{"formula": "Re4TcC3", "sg": "Cmcm", "case": "O at infinite dilution", "xc": "DFT-r2SCAN", "solution energy of O on the C site [eV]": -0.89, "ΔH_sol(O on C site) at saturation [eV]": 1.55, "O_C defect relaxation volume ΔV_rel [Å³]": 1.3}
{"formula": "CuV2F12", "sg": "P-1", "xc": "r2SCAN+U+rVV10", "cell volume per atom [A^3/atom]": 12}
{"formula": "Mo3Re2C", "sg": "P4_132", "xc": "DFT-r2SCAN", "volumetric mass density [g/cm3]": 13.59, "energy relative to competing phases [meV atom⁻¹]": 82, "atomisation energy per atom [eV/atom]": 6.59, "electronic density of states at the Fermi level N(EF) [per eV per atom]": 0.80}
{"formula": "Ba4Tb8Rh14Ir9", "sg": "P2/m", "xc": "DFT-r2SCAN", "K0 [GPa]": 136}
{"formula": "CsKAl2Si2", "sg": "P4mm", "xc": "DFT-r2SCAN", "G [GPa]": 11, "E [GPa]": 27}
{"formula": "B9C2N9", "sg": "Cm", "xc": "DFT-r2SCAN", "volumetric mass density [g/cm3]": 2.21, "energy relative to competing phases [meV atom⁻¹]": 36, "atomisation energy per atom [eV/atom]": 6.91}
{"formula": "Rb4InHf2ZrSbO12", "sg": "P3m1", "xc": "DFT-r2SCAN", "hydrogenic donor ionization energy ED [meV]": 56.7, "hydrogenic donor radius [Å]": 8.7, "ε_static (point-charge screening)": 14.2}
{"formula": "ordered AlSb0.75As0.25", "sg": "P6_3mc", "xc": "r2SCAN+rVV10", "formation energy from the elements [eV/atom]": -0.3}
{"formula": "Cu2ReBr6", "sg": "P2_1/c", "xc": "r2SCAN+rVV10", "K0 [GPa]": 36}
{"formula": "La6O8(O2)", "sg": "C2/m", "xc": "DFT-r2SCAN", "net magnetization [μB/atom]": 0.0}
{"formula": "Ta6PdSbSe", "sg": "P4mm", "xc": "rev-vdW-DF2", "formation energy from the elements [eV/atom]": -0.3}
{"formula": "LiGdGe30Te24Se8", "sg": "Cm", "xc": "r2SCAN+rVV10", "calculated energy band gap [eV]": 0.5}
{"formula": "K3Mo4O12", "sg": "C2/m", "xc": "r2SCAN+U", "net magnetization [μB/atom]": 0.0}
{"formula": "BaLa3Ga4(001)", "sg": "Pmmn", "xc": "r2SCAN+rVV10", "surface energy [J/m^2]": 0.3}
{"formula": "Be3Se2S(110)", "sg": "Cmc2_1", "xc": "r2SCAN+rVV10", "surface energy [J/m^2]": 0.7}
{"formula": "Na2CN2", "sg": "C2/m", "case": "interstitial H", "xc": "the study of a defect in DD-RSH-CAM (with r2SCAN's lattice and size correction)", "interstitial H donor level below the CBM (DD-RSH-CAM) [eV]": 2.30, "DD-RSH-CAM acceptor ionisation energy of the defect, measured from the valence band edge [eV]": 4.19, "DD-RSH-CAM energy separation between the deepest defect level and the nearer of the VBM and CBM [eV]": 2.30, "DD-RSH-CAM defect formation energy of the +1 hydrogen interstitial at the valence band edge (relative to gaseous H2) [eV]": -1.77}
{"formula": "BaAl2As2", "sg": "P6_3/mmc", "xc": "DFT-r2SCAN", "formation energy from the elements [eV/atom]": -0.8}
{"formula": "YbMn2AsN", "sg": "Cmcm", "xc": "DFT-r2SCAN", "maximum local magnetic moment [μ_B]": 2.97, "Js [T]": 0.00, "absolute spin polarisation at the Fermi level [%]": 0.00, "min(E_non-FM) − EFM [meV per magnetic atom]": -305}
{"formula": "Cd2GeTe4", "sg": "I-4", "xc": "r2SCANh", "formation energy from the elements [eV/atom]": -0.4}
{"formula": "Pa2GeO6", "sg": "P-1", "xc": "r2SCAN+rVV10", "volumetric mass density [g/cm3]": 8.30, "energy relative to competing phases [meV atom⁻¹]": 94, "atomisation energy per atom [eV/atom]": 7.12}
{"formula": "BPSeS2", "sg": "P-1", "xc": "DFT-HSE06", "calculated energy band gap [eV]": 3.5}
{"formula": "Ta8CuAu3(001)", "sg": "Pmmm", "xc": "DFT-r2SCAN", "surface energy [J/m^2]": 1.9}
{"formula": "Mo6HTe8", "sg": "R-3", "xc": "DFT-r2SCAN", "volumetric mass density [g/cm3]": 7.18, "atomisation energy per atom [eV/atom]": 3.92, "electronic density of states at the Fermi level N(EF) [per eV per atom]": 0.48}
{"formula": "Li2Ba2Mg2Al2GeSiN8", "sg": "C2", "xc": "PBEsol, at the ground state's structure", "estimated depth of the Ce³⁺ 5d level below the conduction band edge [eV]": 0.85}